Ag$_2$CaSiTe$_4$ in I$\bar{4}$2m, tetragonal by vdW-DF-cx (remark: doubtful: it includes the strain energy of another functional's geometry) → E$_f$ -0.33 eV/atom